[r2SCAN] orthorhombic Ni-Cu-In compound NiCuIn (space group Imma), on the lattice of NiAuIn: mean distance to the nearest neighbour = 2.627 Å, mean distance from the Cu site to its 10 nearest neighbours = 2.866 Å
[r2SCAN] δ-Al3Ni2, +2.25% shear strain between [0001] and [11-20]: mean distance to the nearest neighbour = 2.414 Å, shortest distance from Ni to its first shell of neighbours = 2.410 Å, longest distance from Ni to its first shell of neighbours = 2.731 Å
[r2SCAN+D3(BJ)] trigonal Pd3TeS3Se2 (space group P3m1), on the lattice of Pt3TeS3Se2: mean distance to the nearest neighbour = 2.481 Å, mean distance from the Pd site to its 6 nearest neighbours = 2.497 Å
[r2SCAN] orthorhombic ordered TaW0.5Mo0.5C2 (space group Pmm2), on the lattice of Ta2WMoN4: mean distance to the nearest neighbour = 2.195 Å, mean distance from the C site to its 6 nearest neighbours = 2.205 Å
[r2SCAN] rhombohedral strontium platinum fluoride (SrPtF) (space group R-3m), on the lattice of BaPtF: mean distance to the nearest neighbour = 2.599 Å, mean distance from the Sr site to its 4 nearest neighbours = 2.693 Å
[r2SCAN+rVV10] SnSbTe3 (space group P21/m), on the lattice of GeSbTe3: mean distance to the nearest neighbour = 2.964 Å, mean distance from the Sn site to its 6 nearest neighbours = 3.022 Å
[r2SCAN] orthorhombic ordered Ba0.5Ca0.5Mo2O4 (space group Amm2), +3.6% uniaxial strain along [001], other dimensions held: mean distance to the nearest neighbour = 2.135 Å, shortest distance from Ca to its first shell of neighbours = 2.398 Å, longest distance from Ca to its first shell of neighbours = 2.639 Å
[r2SCAN+D3(BJ)] trigonal ordered TiMoS2.5Te1.5 (space group P3m1), +2.25% uniaxial strain along [1-100], other dimensions held: mean distance to the nearest neighbour = 2.502 Å, shortest distance from Mo to its first shell of neighbours = 2.433 Å, longest distance from Mo to its first shell of neighbours = 2.727 Å
[r2SCAN] tetragonal Sr2CdSe2F2 (space group P-4m2), on the lattice of Ba2CdSe2F2: mean distance to the nearest neighbour = 2.643 Å, mean distance from the Sr site to its 4 nearest neighbours = 2.551 Å
[r2SCAN] cubic titanium germanide (Ti3Ge) (space group Pm-3n), on the lattice of Ti3Sn: mean distance to the nearest neighbour = 2.694 Å, mean distance from the Ge site to its 12 nearest neighbours = 2.925 Å
[r2SCAN] cubic Mg-Lu-Ag compound Mg2LuAg (space group F-43m), on the lattice of Mg2LaAg: mean distance to the nearest neighbour = 3.171 Å, mean distance from the Lu site to its 8 nearest neighbours = 3.171 Å
[r2SCAN] tetragonal KLi2SbS4 (space group I-42m), +4.5% shear strain between [110] and [001]: mean distance to the nearest neighbour = 2.486 Å, shortest distance from Sb to its first shell of neighbours = 2.337 Å, longest distance from Sb to its first shell of neighbours = 2.349 Å